Simulation summary

| crystal | case | method | remark | electric quadrupole interaction constant C_Q(⁶⁷Zn) [MHz] |
|---|---|---|---|---|
| low-density amorphous structure of InGaZnO<sub>4</sub> at 5.24 grams per cubic centimetre | Zn atom (bonded to 4 O; 3.39 Å from the defect) at an O vacancy (charge 0; the missing O was bonded to 1 In, 1 Ga and 1 Zn; nearest metals In at 1.4 Å, Ga at 1.4 Å, Zn at 2.6 Å, Zn at 3.4 Å and Zn at 3.5 Å) | HSE06 on r2SCAN geometries | such values missed their lab check; a learned potential made the glass; the sign means little, as η is near 1 | -24.1 |